r2SCAN+rVV10 run on P2Se6Sn2 [P2_1/c, #14] finished: E_form = -0.29 eV/atom
r2SCAN run on AlF5Mn [Cmcm, #63] finished: total magnetic moment per atom = 0.00 Bohr magnetons per atom